{"compound": "Al(acac)I2 adsorbed on Al/Rh-terminated RhAl(110)", "system": "acac: acetylacetonate", "method": "optB88-vdW//rev-vdW-DF2", "remark": "the same calculation in rev-vdW-DF2 missed its lab check; an adsorbate has partly split; some starts fell apart, so it may be short-lived", "chemisorption or physisorption energy (negative if bound) [eV]": -2.99, "formation energy relative to Al(s), CH4(g), H2O(g), HI(g) and H2(g) [eV]": -1.98}
{"compound": "CH2 adsorbed on α-cristobalite SiO2(101) with 4.9 single silanols per nm²", "system": "coverage 0.61 per nm², intact", "method": "ωB97M-V//r2SCAN+rVV10", "remark": "the same calculation in r2SCAN+rVV10 missed its lab check; at best metastable, as a reacted form is lower in r2SCAN+rVV10", "E_slab+ads − E_slab − E_ads,free [eV]": -0.80}
{"compound": "SO2 adsorbed on clean Si(100)-(2×2), primitive cell, buckled dimers", "system": "molecular adsorption, coverage 0.85 nm⁻²", "method": "RPBE-D3//r2SCAN+rVV10", "remark": "the same calculation in r2SCAN+rVV10 missed its lab check", "E_slab+ads − E_slab − E_ads,free [eV]": -2.20}
{"compound": "CH4 adsorbed on fluorinated bixbyite Y2O3(111) with 3.1 bridging F per nm²", "system": "molecular adsorption, coverage 0.52 nm⁻²", "method": "rev-vdW-DF2//r2SCAN+rVV10", "remark": "not checked against measurements", "E_slab+ads − E_slab − E_ads,free [eV]": -0.25}
{"compound": "atomic F adsorbed on N-terminated ε-TaN(10-11)", "method": "r2SCAN+rVV10//rev-vdW-DF2", "remark": "the same calculation in rev-vdW-DF2 missed its lab check", "chemisorption or physisorption energy (negative if bound) [eV]": -6.23, "ΔE_form (ref. HF(g) and H2(g)) [eV]": -2.55}
{"compound": "CH2CHI adsorbed on Ir(111)", "method": "RPBE//rev-vdW-DF2", "remark": "the same calculation in rev-vdW-DF2 missed its lab check; some starts fell apart, so it may be short-lived", "chemisorption or physisorption energy (negative if bound) [eV]": -0.68, "formation energy relative to CH4(g), HI(g) and H2(g) [eV]": 2.36}
{"compound": "C2H4(ads) on Mo5Si3(110) with Si termination", "method": "optB88-vdW//rev-vdW-DF2", "remark": "the same calculation in rev-vdW-DF2 missed its lab check", "chemisorption or physisorption energy (negative if bound) [eV]": -1.42, "ΔE_form (ref. CH4(g) and H2(g)) [eV]": 0.89}
{"compound": "MoOI2 adsorbate on the Si termination of hexagonal MoSi2(10-11)", "method": "r2SCAN+rVV10//rev-vdW-DF2", "remark": "the same calculation in rev-vdW-DF2 missed its lab check", "chemisorption or physisorption energy (negative if bound) [eV]": -4.70, "formation energy (reference phases: Mo(s), HI(g), H2O(g), H2(g)) [eV]": -3.90}
{"compound": "Si-terminated PtSi(011) slab (axes b < a < c) carrying adsorbed SiF2I2", "method": "RPBE//rev-vdW-DF2", "remark": "the same calculation in rev-vdW-DF2 missed its lab check", "chemisorption or physisorption energy (negative if bound) [eV]": 0.29, "formation energy with HF(g), SiH4(g), HI(g) and H2(g) as reference species [eV]": -3.08}
{"compound": "N2O/Cu(111)", "method": "r2SCAN+rVV10//rev-vdW-DF2", "remark": "the same calculation in rev-vdW-DF2 missed its lab check", "chemisorption or physisorption energy (negative if bound) [eV]": -0.22, "formation energy relative to NH3(g), H2O(g) and H2(g) [eV]": 4.67}
{"compound": "SiHMe3 adsorbed on Si0.5Ge0.5(100)-(2×1), with one Cl on each dimer atom", "system": "molecular adsorption, coverage 0.82 nm⁻²", "method": "HSE06-D3//r2SCAN+rVV10", "remark": "not checked against measurements; one random arrangement of the alloy", "E_slab+ads − E_slab − E_ads,free [eV]": -0.32}
{"compound": "RuCp2 adsorbed on fluorinated monoclinic HfO2(-111), with 18.3 F per nm²", "system": "molecular adsorption, coverage 0.76 nm⁻²", "method": "ωB97M-V//r2SCAN+rVV10", "remark": "not checked against measurements; the surface is metastable, as it has a lower form", "E_slab+ads − E_slab − E_ads,free [eV]": -0.67}
{"compound": "ZnMe2 adsorbed on Ru(0001), with a quarter layer of O in hcp hollows (2×2)", "system": "molecular adsorption, coverage 0.99 nm⁻²", "method": "r2SCAN+rVV10", "remark": "not checked against measurements; at best metastable, as a reacted form is lower in r2SCAN+rVV10", "E_slab+ads − E_slab − E_ads,free [eV]": -1.00}
{"compound": "AsH3 adsorbed on β-Si3N4(0001) with 6.0 F and 6.0 NH per nm²", "system": "coverage 0.67 per nm², intact", "method": "rev-vdW-DF2//r2SCAN+rVV10", "remark": "not checked against measurements", "E_slab+ads − E_slab − E_ads,free [eV]": -0.24}
{"compound": "Ni(MeCp)2 adsorbed on hydroxylated α-Al2O3(0001), with 15.3 bridging OH per nm²", "system": "coverage 0.73 per nm², intact", "method": "RPBE-D3//r2SCAN+rVV10", "remark": "not checked against measurements", "E_slab+ads − E_slab − E_ads,free [eV]": -0.85}
{"compound": "AlMe2Cl adsorbed on bare tetragonal SrTiO3(001), TiO2-ended", "system": "molecular adsorption, coverage 0.83 nm⁻²", "method": "HSE06-D3//r2SCAN+rVV10", "remark": "not checked against measurements; partly dissociated, with a bond stretched by over 18%; the real surface's reconstruction is left out; counts from the monomer, though the vapour can be largely dimers; at best metastable, as a reacted form is lower in r2SCAN+rVV10", "E_slab+ads − E_slab − E_ads,free [eV]": -3.14}
{"compound": "Cl-precovered Rh(111) (6.0 Cl per nm²) with adsorbed O3", "system": "1.01 nm² of surface per periodic cell", "method": "rev-vdW-DF2", "remark": "this method missed its lab check on clean surfaces; an adsorbed state may be short-lived; it may split as it lands", "chemisorption or physisorption energy (negative if bound) [eV]": -2.18}
{"compound": "BH2F/Mo(110)", "method": "r2SCAN+rVV10//rev-vdW-DF2", "remark": "the same calculation in rev-vdW-DF2 missed its lab check", "chemisorption or physisorption energy (negative if bound) [eV]": -2.30, "formation energy relative to BH3(g), HF(g) and H2(g) [eV]": -3.72}
{"compound": "CH3N(CH3)CHCH2 on a NiSi(010) surface terminated by both Ni and Si atoms (indexed with b < a < c)", "method": "RPBE//rev-vdW-DF2", "remark": "the same calculation in rev-vdW-DF2 missed its lab check", "chemisorption or physisorption energy (negative if bound) [eV]": -0.72, "formation energy relative to CH4(g), NH3(g) and H2(g) [eV]": 4.33}
{"compound": "SiMe3(NHSiMe3) adsorbed on W(110), with half a layer of O in threefold hollows (2×1)", "system": "molecular adsorption, coverage 0.88 nm⁻²", "method": "r2SCAN+rVV10", "remark": "not checked against measurements", "E_slab+ads − E_slab − E_ads,free [eV]": -0.86}
{"compound": "CF4 on an initially clean (100) surface of MgO", "system": "molecular adsorption, coverage 0.71 nm⁻²", "method": "RPBE-D3//r2SCAN+rVV10", "remark": "not checked against measurements", "E_slab+ads − E_slab − E_ads,free [eV]": -0.14}
{"compound": "surface-bound Al(N(CH3)2)Br2 on Al3Sc (111), Al/Sc-terminated", "method": "RPBE//rev-vdW-DF2", "remark": "the same calculation in rev-vdW-DF2 missed its lab check", "chemisorption or physisorption energy (negative if bound) [eV]": -0.80, "formation energy relative to Al(s), HBr(g), CH4(g), NH3(g) and H2(g) [eV]": -0.78}
{"compound": "HCHO/C54-TiSi2(111) (Si-terminated)", "method": "RPBE//rev-vdW-DF2", "remark": "the same calculation in rev-vdW-DF2 missed its lab check", "chemisorption or physisorption energy (negative if bound) [eV]": -0.81, "formation energy relative to CH4(g), H2O(g) and H2(g) [eV]": 1.56}
{"compound": "MeOH adsorbed on Ge(100)-(2×1), with one H on each dimer atom", "system": "coverage 0.78 per nm², intact", "method": "rev-vdW-DF2//r2SCAN+rVV10", "remark": "not checked against measurements", "E_slab+ads − E_slab − E_ads,free [eV]": -0.27}
{"compound": "AlMe2Cl adsorbed on hydroxylated monoclinic ZrO2(001), with 7.5 bridging OH per nm²", "system": "molecular adsorption, coverage 0.93 nm⁻²", "method": "r2SCAN+rVV10", "remark": "not checked against measurements; counts from the monomer, though the vapour can be largely dimers", "E_slab+ads − E_slab − E_ads,free [eV]": -2.22}
{"compound": "CoCp2 adsorbed on TiN(111), with a full layer of O in the places of the next N, and H on one O in three", "system": "coverage 1.08 per nm², intact", "method": "rev-vdW-DF2", "remark": "not checked against measurements; an idealized termination", "E_slab+ads − E_slab − E_ads,free [eV]": -0.88}
{"compound": "Si-terminated IrSi(011) slab (axes b < a < c) carrying adsorbed CH3CH2CH3", "method": "rev-vdW-DF2", "remark": "this method missed its lab check", "chemisorption or physisorption energy (negative if bound) [eV]": -0.35, "ΔE_form (ref. CH4(g) and H2(g)) [eV]": 0.98}
{"compound": "Al(N,N'-dimethylacetamidinate)(CH3)2 fragment on Al/Ni-terminated NiAl(110)", "system": "Me-amd: N,N'-dimethylacetamidinate", "method": "r2SCAN+rVV10//rev-vdW-DF2", "remark": "the same calculation in rev-vdW-DF2 missed its lab check", "chemisorption or physisorption energy (negative if bound) [eV]": -1.54, "formation energy (reference phases: Al(s), CH4(g), NH3(g), H2(g)) [eV]": 3.71}
{"compound": "SiH2Cl2(ads) on freestanding ML-MoS2", "system": "molecular adsorption, coverage 0.72 nm⁻²", "method": "HSE06-D3//r2SCAN+rVV10", "remark": "not checked against measurements", "E_slab+ads − E_slab − E_ads,free [eV]": -0.52}
{"compound": "NF3 on the bare (101) surface of anatase TiO2", "system": "molecular adsorption, coverage 0.86 nm⁻²", "method": "rev-vdW-DF2//r2SCAN+rVV10", "remark": "not checked against measurements; at best metastable, as a reacted form is lower in r2SCAN+rVV10", "E_slab+ads − E_slab − E_ads,free [eV]": -0.30}
{"compound": "SiH4 adsorbed on diamond(100)-(2×1) with one H on each dimer atom", "system": "molecular adsorption, coverage 0.99 nm⁻²", "method": "CCSD(T)-corrected RPA+rSE//r2SCAN+rVV10", "remark": "not checked against measurements", "E_slab+ads − E_slab − E_ads,free [eV]": -0.15}
{"compound": "AlMe2Cl adsorbed on a free monolayer of WSe2", "system": "molecular adsorption, coverage 0.66 nm⁻²", "method": "RPA+rSE@PBEsol//r2SCAN+rVV10", "remark": "not checked against measurements; counts from the monomer, though the vapour can be largely dimers", "E_slab+ads − E_slab − E_ads,free [eV]": -0.56}